Calculated properties

| crystal | space group | system | theory | result | measured |
|---|---|---|---|---|---|
| AgLiTe2 | Pnma | - | r2SCAN+rVV10 | formation energy -0.44 eV atom⁻¹ | - |
| BiBrMgRb2 | P4/nmm | - | rev-vdW-DF2 | volumetric mass density 4.19 g cm⁻³ | - |
| Be2CaP2 | P-3m1 | - | r2SCAN | volumetric mass density 2.49 g cm⁻³; energy above the convex hull of competing phases -120 meV/atom; E_coh 4.15 eV atom⁻¹ | - |
| BaO6RaSn2 | P-6m2 | - | r2SCAN | formation energy -2.40 eV atom⁻¹ | - |
| CsNa2Sb | Fm-3m | - | HSE06 | calculated band gap 1.27 eV | - |
| YAlC | Cmcm | - | PBEsol | volumetric mass density 4.44 g cm⁻³; density of states at the Fermi level 0.14 per eV per atom | - |
| ordered Ba0.5Sr1.5As | P-3m1 | - | r2SCAN, from the optical spectrum | Drude plasma frequency 1.92 eV | - |
| chalcopyrite CdGeP2 | I-42d | - | r2SCAN+rVV10 with independent particles and HSE06's gap | ion-clamped dielectric constant within the independent-particle approximation (IPA) 10.08; variation of the optical absorption onset with polarisation 0.23 eV; theoretical maximum solar cell efficiency for a film 500 nm thick 22.7 %; α(589 nm) 2.40 per μm | electronic permittivity = 9.85 (chalcopyrite) |
| La3O4Br | Cm | - | r2SCAN | magnetization M 0.00 μ_B/atom | - |
| Br3Mn | R3 | - | r2SCAN+rVV10 | maximum atomic magnetic moment μ_max 4.35 Bohr magnetons; spontaneous magnetization 0.43 T; magnetic energy difference ΔE = E_other − EFM (lowest-energy other order) 10.5 meV per magnetic atom | - |
| NaLiS | P4/nmm | temperature: 300, bands: hse06, carriers: holes, doping: 19 | strained cells' stresses (r2SCAN) | longitudinal elastic stiffness given to AMSET 73 GPa | - |
| NNaO3 | P-62c | - | r2SCAN | volumetric mass density 2.16 g cm⁻³; energy above the convex hull of competing phases 38 meV/atom; E_coh 3.84 eV atom⁻¹ | NNaO3 (R-3c): cohesive energy = 3.7216 eV per atom (298 K); NNaO3 (soda niter, R-3c): density = 2.2606 g/cm³ (X-ray) |